Simulation summary

1. AuLa<sub>4</sub>Te<sub>3</sub> (Cmmm), neutral vacancy on the lanthanum sublattice: r²SCAN+rVV10 total magnetic moment change ΔM upon vacancy formation 0.00 μ_B
2. Ga<sub>2</sub>Cu<sub>3</sub>Pd<sub>3</sub> (Pmmm), neutral vacancy on the gallium sublattice: r2SCAN total magnetic moment change ΔM upon vacancy formation 0.00 μ_B
3. VNb<sub>4</sub>Li<sub>3</sub>O<sub>12</sub> (P1), neutral vacancy on the oxygen sublattice: r2SCAN total magnetic moment change ΔM upon vacancy formation -0.07 μ_B
4. Ga<sub>5</sub>Pd<sub>13</sub> (C2/m), neutral vacancy on the palladium sublattice: r2SCAN total magnetic moment change ΔM upon vacancy formation 0.00 μ_B
5. Sb<sub>2</sub>TeSe<sub>2</sub> (R-3m), neutral vacancy on the antimony sublattice: r²SCAN+rVV10 total magnetic moment change ΔM upon vacancy formation 0.00 μ_B
6. Tl2TiO3 (Pnma), neutral O vacancy: r²SCAN+rVV10 total magnetic moment change ΔM upon vacancy formation 0.00 μ_B
7. InY<sub>6</sub>Si<sub>2</sub> (Immm), neutral vacancy on the indium sublattice: r2SCAN total magnetic moment change ΔM upon vacancy formation -1.45 μ_B
8. ScCuBaS<sub>3</sub> (Cmcm), neutral vacancy on the copper sublattice: r2SCAN total magnetic moment change ΔM upon vacancy formation 0.00 μ_B